DFT results

crystal; system; theory; remark; result
Ge(001) 2×1 surface without co-adsorbates; "reaction SiHCl2* → SiCl2* + H* (decomposition of an adsorbed fragment; the group's H moves to a surface Ge atom that is bonded to its site, and its Si atom bonds to a surface Ge atom that is bonded to its site) at neighbouring atoms of two dimers in one row (Ge-SiHCl2 and Ge-H), 2.56 nm² cell"; transition-state theory on r2SCAN+rVV10; "this method missed its lab check on barriers; the reference surface relaxed to a lower form"; "log10 of the rate constant of crossing the barrier in s⁻¹ (300 °C) 6.2; log10 of the rate constant of crossing the barrier in s⁻¹ (400 °C) 7.2; log10 of the rate constant of crossing the barrier in s⁻¹ (500 °C) 7.9"
otherwise H-covered Si(001)-2×1 with rebonded SB steps; reaction SbH3(g) → SbH2* + H* (dissociative adsorption) at the two atoms of the upper terrace's last dimer (bare Si and bare Si), 4.73 nm² cell; transition-state theory on r2SCAN+rVV10; "this method missed its lab check on barriers; a barrierless path may exist; a lower path may exist"; log10 of the rate constant of crossing the barrier in s⁻¹ (from the adsorbed state, 800 °C) 12.2
β-Si3N4(0001) terminated with 6.0 NH2 and 6.0 NH groups per nm²; "reaction N-Zr(NMe2)3* + NH3 + NH3 → N-Zr(NH2)(NMe2)2* + HNMe2 + NH3 (co-reactant's ligand exchange; following N-H* + Zr(NMe2)4 → N-Zr(NMe2)3* + HNMe2; the grafted Zr is bonded to one NH and one NH2 of the surface), 1.50 nm² cell"; transition-state theory on HSE06-D3(BJ)//r2SCAN+rVV10; "r2SCAN+rVV10 missed its lab check on barriers; the products lie above the transition state"; "log10 of the rate constant of crossing the barrier in s⁻¹ (from the adsorbed state, 100 °C) -0.2; log10 of the rate constant of crossing the barrier in s⁻¹ (from the adsorbed state, 200 °C) 2.2; log10 of the rate constant of crossing the barrier in s⁻¹ (from the adsorbed state, 300 °C) 3.8; log10 of the rate constant of crossing the barrier in s⁻¹ (from the adsorbed state, 400 °C) 4.9"
otherwise clean Si0.5Ge0.5(001)-2×1, strained to the lattice of Si (−2.0%); "reaction PH* → P* + H* (decomposition of an adsorbed fragment; the group's H moves to a surface Si atom that is two bonds from its site) bridging the two atoms of one dimer (Si and Si), 2.36 nm² cell"; transition-state theory on rev-vdW-DF2//r2SCAN+rVV10; "r2SCAN+rVV10 missed its lab check on barriers; one random arrangement of the alloy"; "log10 of the rate constant of crossing the barrier in s⁻¹ (400 °C) 7.4; log10 of the rate constant of crossing the barrier in s⁻¹ (600 °C) 8.7; log10 of the rate constant of crossing the barrier in s⁻¹ (800 °C) 9.5; log10 of the rate constant of crossing the barrier in s⁻¹ (1000 °C) 10.0"
amorphous SiO2 with 4.1 OH per nm²; "reaction O-H* + O-SiHMe2* → (O)2SiMe2* + H2 (later ligand exchange; following O-H* + SiH2Me2 → O-SiHMe2* + H2; the grafted Si is bonded to one O of the surface), 1.45 nm² cell"; transition-state theory on r2SCAN+rVV10; "this method missed its lab check on barriers; one patch of a glass that a learned potential made"; "log10 of the rate constant of crossing the barrier in s⁻¹ (100 °C) -7.8; log10 of the rate constant of crossing the barrier in s⁻¹ (200 °C) -3.8; log10 of the rate constant of crossing the barrier in s⁻¹ (300 °C) -1.2; log10 of the rate constant of crossing the barrier in s⁻¹ (400 °C) 0.6"
amorphous HfO2 with 6.7 F per nm²; ligand transfer F* + SiCl(CH3)3 → Cl* + SiF(CH3)3, which hands Cl to a top Hf atom (originally bonded to 5 F and 1 O), 1.19 nm² cell; transition-state theory on ωB97M-V//r2SCAN+rVV10; "r2SCAN+rVV10 missed its lab check on barriers; one patch of a glass that a learned potential made; the barrier may be largely the molecule's release from another site; the surface is metastable, as it has a lower form"; "log10 of the rate constant of crossing the barrier in s⁻¹ (from the adsorbed state, 150 °C) 1.2; log10 of the rate constant of crossing the barrier in s⁻¹ (from the adsorbed state, 250 °C) 3.3; log10 of the rate constant of crossing the barrier in s⁻¹ (from the adsorbed state, 350 °C) 4.8"
otherwise clean GaAs(001)-β2(2×4); "reaction Al(CH3)2* → AlCH3* + CH3* (decomposition of an adsorbed fragment; the group's CH3 moves to a surface Ga atom that is two bonds from its site, and its Al atom bonds to a surface As atom that is bonded to its site) at a threefold atom at the trench's edge and the dimer atom that it bears (Ga-CH3 and As-Al(CH3)2), 2.55 nm² cell"; transition-state theory on r2SCAN+rVV10; "this method missed its lab check on barriers; the surface rearranged as it relaxed"; "log10 of the rate constant of crossing the barrier in s⁻¹ (400 °C) 4.3; log10 of the rate constant of crossing the barrier in s⁻¹ (550 °C) 5.8; log10 of the rate constant of crossing the barrier in s⁻¹ (700 °C) 6.8"